We ran BEEF-vdW on Co₄Pd₄PtCu₄ (#87) and found that its magnetic moment is 0.65 μB per atom.